DFT results

We ran HSE on defect complex of an oxygen vacancy and an added fluorine atom near the a-Al2O3/a-InGaZnO4 heterointerface (1.5 angstroms inside the InGaZnO4 (amorphous) from interface 1) (remark: one site in one model; a nearby site is lower; a lower state of another sort isn't counted; a lower structure may be missing; includes a wider rearrangement of the stack; not checked against measurements) and found that its binding energy (positive if bound) relative to interstitial F 6.3 Å into the amorphous InGaZnO4 (Fermi level at the CBM of amorphous InGaZnO4) is 2.09 eV.